Computed values

Calculations on Ti2RuRh5 (space group I4/mmm) with PET-OMAD-S (machine-learned potential) yield a frequency of the lowest Γ-point optical mode (negative values denote imaginary frequencies) of 109.5 1/cm.